Simulation summary

At the HSE06 hybrid DFT level, Fe on Si's site in 3C-SiC (space group F-43m) (in its lowest form at each charge) (remark: not checked against measurements) shows an isotropic elastic dipole in charge state -1 with the Fermi level at the VBM (positive for lattice expansion) of 6.8 eV.
At the transition-state theory on ωB97M-V//r2SCAN+rVV10 level, the reaction CH3S* + H* → MeSH at a full inhibitor layer of methanethiol (bound by MeSH + OH* → CH3S* + H2O; 3.3 per nm²) on a-HfO₂ (6.7 OH/nm²) (supercell area of 1.19 nm²) (remark: r2SCAN+rVV10 missed its lab check on layers' densities and losses; an unconfirmed saddle; one patch of a glass that a learned potential made; with estimated vibrations) shows an Arrhenius activation energy for the forward reaction (250 °C) of 0.97 eV, a lg(k_forward/s⁻¹) at 250 °C of 4.2 and a common logarithm of the rate coefficient for the reverse process (per second) at 250 °C of 12.1.
At the r2SCAN-D4//ωB97X-D3(BJ) level, the vapor-phase elimination of atomic Cl from SnCl₂(NH₂)₂ to give SnCl(NH₂)₂ (remark: not checked against measurements) shows a D_0 of 3.64 eV.
At the scalar-relativistic r2SCAN level, the Ar–Ar pair (neutral atoms, isolated) (lowest-lying state found, unrestricted orbitals) shows a ⟨S²⟩ at 2.8 Å of 0.00, a ⟨S²⟩ at 3 Å of 0.00 and a ⟨S²⟩ at 3.25 Å of 0.00.
At the rev-vdW-DF2 level, Cl-covered Mo(321) surface (atomic Cl adlayer) (A = 1.11 nm²) (remark: the surface itself rearranges; a forced packing, past saturation) shows an eΦ at an adsorbate coverage of 14.4 per nm² of 5.97 eV and an average QTAIM (Bader) charge per adsorbate at 14.4 nm⁻² of -0.49 e.
According to ωB97M-V without VV10//ωB97X-D3(BJ), gaseous WCpH (name: (cyclopentadienyl)hydridotungsten) (remark: not checked against measurements) has a mean static electronic polarizability ⟨α⟩ of 14.5 Å³.
At the DFT (PBEsol) level, Cl substituting for Ru at the Σ7 (321)[-111] symmetric tilt grain boundary in CsCl-type RuAl (one solute atom per 1.00 nm²) (remark: not checked against measurements) shows a minimum segregation energy over all sites, relative to a substitutional site in bulk RuAl (negative if bound) of -1.64 eV.
At the harmonic transition-state theory on r2SCAN+rVV10//rev-vdW-DF2 level, the elementary step CH₂* + * → CH* + H* on tetragonal MoSi₂(112) with Si termination (remark: the same calculation in rev-vdW-DF2 missed its lab check on barriers; the surface itself rearranges) shows a log10 of the reverse rate constant in s⁻¹ at 300 °C, per site at unit coverages of 2.9.